Calculated properties

RPBE+D4 predicts that volume diffusion of chlorine in rhodium (remark: the same calculation in r2SCAN missed its lab check) has an E(substitutional Cl) − E(most stable Cl state there) of 0.00 eV and an energy of the Cl–vacancy complex on Rh sites above the most stable Cl configuration there of 1.34 eV.
r²SCAN+rVV10 gives Mg/Sn co-substituted GaN in the layered hexagonal phase, kept flat, with cation-site fractions of 8.33% and 8.33%, respectively (fully relaxed, single Ga$_{40}$Mg$_4$Sn$_4$N$_{48}$ SQS) an effective coordination number (ECN) of N of 3.7 and a mean N bond length of 1.968 Å.
r²SCAN predicts that a Zn atom (bonded to 4 O; 3.96 Å from the defect) at interstitial H (charge -1; as a hydroxyl; nearest metals In at 2.5 Å, Zn at 2.5 Å, Zn at 2.6 Å, Zn at 2.6 Å and Zn at 2.7 Å) in amorphous In-Zn-O with In:Zn = 1:3 (remark: not checked against measurements; a learned potential made the glass; it may ionize in a larger cell; metals trap two of the electrons, and in HSE06 such forms are almost never as stable as charge +1; includes a lasting rearrangement of the glass; without the cell's charged background, about 0.2 eV higher per unit of positive charge; with the core hole its sign may differ) has an initial-state Zn 1s core-level shift (CLS) from the mean Zn binding energy in the defect-free film of 0.23 eV and a defect-induced initial-state shift in the Zn 1s binding energy of the same atom of 0.36 eV.
r²SCAN+rVV10 on r²SCAN geometries gives borosilicate glass with four B for every 15 Si, containing one interstitial Ir atom (ε$_F$ = E$_g$/2, referenced to the VBM) (remark: not checked against measurements; the glass is a bond-switching model) an energetically favoured charge state of 0.00 e.
r²SCAN+rVV10//rev-vdW-DF2 predicts that the dissociation of adsorbed AlH(CH$_3$)$_2$ into adsorbed AlH(CH$_3$) and CH$_3$ on the Al/Ni-terminated NiAl(110) surface bearing 2.4 acetylacetonate (acac) per nm² (1.64 nm² cell, acac: acetylacetonate) (remark: the same calculation in rev-vdW-DF2 missed its lab check on clean surfaces' barriers; the clean surface's cell may differ in width) has a transition-state destabilisation relative to the clean surface, both energies referenced to the gas (positive = less stable) of 0.20 eV.
HSE06 on r²SCAN geometries predicts that an H atom (of a hydroxyl; nearest O at 0.971 and 2.19 Å; its O has Ga at 2.19 Å (which has 6 O), In at 2.25 Å (5 O), In at 2.31 Å (6 O)) at interstitial H (charge +1; as a hydroxyl; nearest metals Ga at 2.5 Å, In at 2.6 Å, Ga at 2.6 Å, In at 2.6 Å and Ga at 2.7 Å) in amorphous In-Ga-O with In:Ga = 1:5 (remark: such values missed their lab check, which had only other elements; a learned potential made the glass) has a ²H NMR quadrupolar coupling parameter C_Q of 0.281 MHz and an asymmetry parameter of the nuclear quadrupole interaction of 0.02.
r²SCAN with HSE06 band edges gives Nb on B's site in Al7BN8 in Cm (an ordered alloy, in the growth that favours it most, with chemical potentials relative to the elements of -0.81 eV for Nb and -0.9 eV for B) (remark: the host itself is unstable; the chemical potentials are unsure; not converged with the cell's size; not checked against measurements) an E$_{form}$ (E$_F$ at midgap) of -0.17 eV.
r²SCAN molecular dynamics predicts that the recoil ejection of MoBr from the surface of Br-modified Mo(110) (1.2 Br nm⁻² added to the bare surface) (recoil of 9.467 eV along the outward normal given to the entire MoBr group with the ligands it shares with neighbours, 10 Mo–Mo and 2 Br–Mo surface bonds, Mo 2.09 Å beneath the top atom, cell area 0.84 nm², 0 K, one trajectory) has a maximum displacement magnitude among slab atoms when the MoBr has just cleared the surface of 0.19 Å.
r²SCAN with a full core hole predicts that an O atom (neighbours In at 2.04 Å (which has 5 O), In at 2.12 Å (5 O), In at 2.27 Å (6 O); 3.03 Å from the defect) at an O vacancy (charge +2; the missing O was bonded to 4 In; nearest metals In at 2.6 Å, In at 2.7 Å, In at 2.7 Å, In at 2.8 Å and Zn at 3.4 Å) in amorphous In-Zn oxide (In:Zn = 1:1) (1 eV broadening, energy scale calibrated to ZnO's measured peak) (remark: such values missed their lab check; a learned potential made the glass; includes a lasting rearrangement of the glass) has an onset energy of the oxygen K-edge NEXAFS spectrum at the 0.25 Mb level of 531.06 eV, a center of mass of the O K-edge XAS spectrum between 528 and 548 eV of 538.20 eV, an O K-edge XAS peak position (1st of 3 peaks) of 532.5 eV, an O K-edge absorption peak energy (2nd of 3 peaks) of 535.5 eV and an oxygen K-edge NEXAFS peak position (3rd peak out of 3) of 537.7 eV.
r²SCAN gives Ge on Si's site next to a vacancy of O in α-quartz SiO2 in P3221 (net spin 1 μB at charge +1 and 0 μB at charge 0, in a metastable form at charge 0) (remark: one charge is never the lowest (negative U); such energies were too low in their lab check) a vertical luminescence energy for conduction-band electron capture, initial defect charge +1 of 2.55 eV, a vertical photoionization energy for electron emission from charge state 0 of 5.41 eV, a vertical emission energy for recombination of a valence band hole with the defect in charge state 0 of 1.20 eV and a vertical excitation energy from the VBM to the defect level, initial charge state +1 of 4.06 eV.
r²SCAN on HSE06 geometries predicts that Ni$_\text{i}$ in α-Al$_2$O$_3$ (charge +3, spin 1/2, about Ci symmetry, nucleus: Ni with 6 O at 1.85 to 1.98 Å and 2 Al at 2.27 to 2.28 Å, part of the defect and with the most spin) has a site spin magnetisation (Voronoi-cell integration) of 0.785 electrons.
DD-r²SCAN predicts that the Ti$_\text{Hf}$–Mg$_\text{Hf}$ center in monoclinic HfO$_2$ (M$_{tot}$ = 0 μ_B at q = 0, M$_{tot}$ = 1 μ_B at q = -1, metastable state at q = -1) (remark: one charge is never the lowest (negative U); such barriers missed their lab check, and real ones can be far lower) has an activation barrier for capture of an electron at charge 0, Marcus model of 0.42 eV.
r²SCAN ΔSCF on r²SCAN+rVV10 geometries predicts that a C atom (bonded to 3 H and C; one of 2 alike) of intact adsorbed acetylacetone (enol) on pristine hexagonal La$_2$O$_3$(0001) (θ = 0.83 nm⁻²) (remark: its lab check passed, but had no case like this; at best metastable, as a reacted form is lower; a little less sure, as it converged slowly) has an E$_B$(C 1s) (adsorbate-free surface E$_{vac}$ = 0, calibrated to one experimental line) of 289.46 eV.
r²SCAN predicts that C trapped at a vacancy of N in Ta5N6 in P63/mcm (C next to 5 Ta and 1 N) (remark: not checked against measurements; the real crystal is probably full of vacancies, unlike this ideal one) has a vacancy trapping energy of interstitial carbon neglecting zero-point energy (positive when trapping is favorable) of 5.30 eV and an interstitial C–vacancy binding energy including zero-point energy (positive = attractive) of 5.31 eV.
r²SCAN+rVV10 predicts that initially bare Ru(10-10), after adsorbing 6.5 N per nm² (0.92 nm² cell) (remark: r2SCAN+rVV10's magnetism here may be an artefact) has a Q$_{Bader}$ (mean) of added N bound to 3 Ru of -0.86 e and a ⟨d(N–Ru)⟩ for added N bonded to 3 Ru of 1.927 Å.
a mean-field microkinetic model on r²SCAN+rVV10//rev-vdW-DF2 (worse than guessing on published processes) predicts that thermal atomic layer deposition of HfSi on Si-terminated HfSi(210) (cell setting b < c < a) using HfI$_4$ followed by SiH$_4$ and then H$_2$ (doses: 10 Pa for 2 s then 100 Pa for 10 s then 100 Pa for 10 s, with 5 s purges) (remark: this model missed its lab check; no growth of HfSi; that may be false, as this functional puts deposition too far uphill) has a net areal density of Hf atoms added per cycle at 400 °C of 0.00 atoms/nm² and a net areal density of Si atoms added per cycle at 400 °C of 0.00 atoms/nm².
HSE06 (partly with r²SCAN force constants) + T-matrix and Boltzmann transport gives Pt$_\text{i}$ in zinc blende CSi ([defect] = 1×10²⁰ cm⁻³, q = +2, ignoring scattering from mobile carriers) (remark: the same calculation in r2SCAN missed its lab check on dopants that give free carriers; the defect's scattering is probably a little low; may not be converged in the phonon mesh; from a small supercell, whose images affect the defect strongly) a κ$_{ph}$ at room temperature for a 20 nm phonon-boundary scattering length of 27.2 W/(m K), a κ$_{ph}$ at room temperature for a 100 nm phonon-boundary scattering length of 53.1 W/(m K) and a κ$_{ph}$ at room temperature for a 1000 nm phonon-boundary scattering length of 75.4 W/(m K).
r²SCAN gives Ge_Ta substitutional defect in amorphous Ta$_{39}$Al$_{14}$N$_{47}$ (mean of the per-site values) (remark: not checked against measurements; a learned potential made the glass; sites were chosen for an easy hop of the host's atom) a binding energy with an adjacent tantalum vacancy, positive when binding is favorable of -0.61 eV, a vacancy exchange barrier with a neighboring Ta vacancy of 0.53 eV and a ΔQ relative to Ta self-diffusion (ΔE$_m$ − E$_b$, vacancy mechanism, E$_b$ > 0 for attraction) of -0.12 eV.
ωB97M-V/SMD//B3LYP-D4 predicts that the SiF$_3$-SnH$_3$ + H$_2$O$_2$ reaction in water (Si–Sn bond oxidation, cluster model of SiGeSn) (stepwise oxidative pathway, 1 M etchant, 3 added explicit waters) (remark: this method missed its lab check) has a relative free energy ΔG of the adduct IM1 at 25 °C (separated reactants taken as zero) of 29.0 kJ mol⁻¹, a Gibbs free energy change ΔG on going from the separated reactants to the second TS (Si–O bond formation) at 25 °C of 58.2 kJ mol⁻¹, a ΔG(IM2) relative to isolated reactants (adduct, T = 25 °C) of 53.6 kJ mol⁻¹ and a free energy of transition state 3 relative to the isolated reactants, Sn-O bond forming while the Si-Sn and O-O bonds break with H transfer, 25 °C of 65.4 kJ mol⁻¹.
RPBE on r²SCAN+rVV10 geometries predicts that the Ti/o-ZrO$_2$/Ti stack in short circuit ((001)-oriented Pca2_1 film, (0001)-oriented metal) (thickness 8 cation layers, hcp-Ti strained to the film's in-plane lattice, single domain, abrupt interfaces, cubic fluorite as the polarization reference) (remark: not checked against measurements; the film became distorted at an interface) has an out-of-plane internal field E$_{int}$ in the film (positive if parallel to the polarization) of -1.7 MV/cm.
r²SCAN predicts that Be on Ga's site next to Fe on Ga's site in wurtzite GaN in P63mc (in its lowest form at each charge) (remark: not checked against measurements) has a lowest principal elastic dipole moment at charge +1 and E$_F$ = E$_v$ (positive sign: defect expands the lattice) of -10.9 eV, an intermediate principal double-force moment of the defect (elastic dipole, positive = expansive), charge +1, Fermi level at the top of the valence band of -7.0 eV and a maximum principal elastic dipole, charge +1, E$_F$ − E$_{VBM}$ = 0 (positive for expansion) of -4.7 eV.
RPBE predicts that substitution of Si by Ti at the coincidence interface formed by the Si-terminated (111) surface of CoSi$_2$ and the (0001) surface of Ru (solute coverage 1 atom per 0.86 nm², 7:13 coincidence cell, 5.2° rotation, Ru strained 2% and 2%) (remark: the same calculation in r2SCAN missed its lab check; an idealized interface, with no sites tried inside the Ru; the conductor would break within itself first) has a ΔW$_{sep}$ per solute atom (Rice-Wang), solute on the CoSi$_2$ fracture surface, negative for embrittlement of 0.25 eV.
RPBE//rev-vdW-DF2 predicts that the elementary step Si$_2$H$_6$* → SiH$_3$SiH$_2$* + H* on CoSi(100) (Co/Si termination) precovered with 1.9 ethylcyclopentadienyl (EtCp) per nm² (1.56 nm² of surface per periodic cell) (remark: the clean surface's value is doubtful; the clean surface's cell may differ in width) has a transition-state destabilisation relative to the clean surface, both energies referenced to the gas (positive = less stable) of 0.32 eV.
r²SCAN+rVV10 on rev-vdW-DF2 geometries predicts that an ordered monolayer of the alcohol C10H5F17O (R-OH → RO* + ½ H2, R = 1H,1H,2H,2H-perfluorodecyl) on bare Cu(100) (3.16 molecules per nm², 1 per cell) (remark: this kind of calculation missed its lab check; such changes were mostly too negative) has a ΔΦ of 0.50 eV.
HSE gives the Nb$_\text{W}$–N$_\text{Se}$ center in 2H-Se$_2$W (2H polytype, at the measured lattice, charge -1, Cs symmetry, local vibrational mode: the highest of 3) a mode frequency (harmonic) of 602 cm-1.
HSE predicts that Ti on Al's site next to Zr on Al's site in wurtzite AlN in P63mc (charge +1, spin 1/2, about Cs symmetry, nucleus: Al with 4 N at 1.87 to 1.90 Å, 3.16 Å from the atom with the most spin, mean of 2 alike) has a quadrupole coupling constant C$_Q$(²⁷Al) of 2.16 MHz, a nuclear quadrupole coupling asymmetry η of 0.89, a site spin magnetisation (Voronoi-cell integration) of 0.003 electrons, a spin-up minus spin-down s occupation in the atom's PAW sphere of 0.001 electrons and a p-projected spin magnetization within the atom's PAW sphere of 0.001 electrons.
r²SCAN+rVV10 predicts that a surface W atom (bonded to 10 W, and to N and Ti of the adsorbate; 0.1 Å above the adsorbate-free surface's top heavy atom) beside the adsorbed product of the step Ti(NMe2)3* → Ti(NMe2)2* + NMe2* (earlier: Ti(NMe2)4 dissociates at its bond to NMe2) on clean W(110) surface (θ = 0.88 nm⁻²) (remark: the product may have lower forms) has a lower end of the W–W bond-length range of 2.70 Å, a maximum W–W bond length of 3.22 Å, a r(W_surf–N_ads) of 2.23 Å and a r(W_surf–Ti_ads) of 3.10 Å.
PBEsol ΔSCF on r²SCAN geometries predicts that a Ti atom (bonded to 6 N at 1.84 to 2.40 Å; bonded to the added N; 0.3 Å outside the electrode's outer plane) at N on O's site (2.1 Å into the monoclinic HfO2(010) from the electrode's outer plane) in a stack of (010)-oriented monoclinic HfO$_2$ between two (001)-oriented TiN electrodes with O added at an areal density of 3.7 nm⁻² (remark: atoms' shifts narrowly missed their lab check; one small model of the interface) has a Ti 2p CLS vs. the same atom with the defect absent of 0.06 eV, an initial-state contribution to the Ti 2p core-level shift relative to the same atom without the defect of -0.37 eV and a ΔE$_B$^final(Ti 2p), screening term only, vs. the same atom without the defect of 0.43 eV.
r²SCAN-D4//ωB97X-D3(BJ) gives the gas-phase dissociative ionization e⁻ + ScEt2(NH2) → ScEt2 + NH2⁺ + 2 e⁻ (remark: not checked against measurements) a thermochemical threshold E$_{th}$(0 K) of 15.42 eV.
ωB97M-V/SMD//B3LYP-D4 predicts that the aqueous cleavage of the B-O bond of B(OH)2-OSi(OH)3 (a cluster model of borosilicate glass) by H3PO4 (4 further explicit waters, etchant at 1 mol/L, associative path) (remark: this method missed its lab check) has a gas-phase electronic energy term in the Gibbs free energy barrier ΔG‡ at 25 °C of -74.2 kJ mol⁻¹, a continuum solvation correction ΔΔG_solv to the free-energy barrier at 25 °C of 54.7 kJ mol⁻¹, a ΔZPE‡ at 25 °C of 9.7 kJ mol⁻¹, a thermal enthalpy term in the activation free energy at 25 °C of -3.3 kJ mol⁻¹ and a −TΔS‡ at 25 °C of 64.7 kJ mol⁻¹.
r²SCAN+rVV10 predicts that vacancy-compensated Ho-doped Pca2₁ HfO$_2$, Ho on 6.25% of cation sites and vacancies on 1.56% of O sites (unstressed, one Hf$_{30}$Ho$_2$O$_{63}$ SQS, uniform polarization inversion, SA-type oxygen displacement across the cation planes, Pbcm structure on the path) has a mean anion displacement relative to the cations of 0.703 Å and a mean effective charge of an anion over its switching displacement of -2.03 e.
r²SCAN molecular dynamics gives one impact of a neutral 15 eV Ar atom on bare a-InGaZnO$_4$ surface (θ = 0°, aim point 0.1 Å from the topmost In atom, impact parameters 1.69 Å to O at the top and 0.10 Å to In at 1.2 Å below the top, T = 0 K) (remark: one trajectory, not a mean; a learned potential made the glass) a maximum depth d$_{max}$ of Ar below the topmost host atom (negative above it) of -0.44 Å, a closest-approach distance r$_{min}$ of the projectile to any indium atom of 1.73 Å, a closest-approach distance r$_{min}$ of the projectile to any oxygen atom of 2.07 Å, a maximum recoil energy of any O target atom of 1.70 eV, a maximum recoil energy of any In target atom of 5.96 eV and a maximum recoil energy of any Ga target atom of 0.48 eV.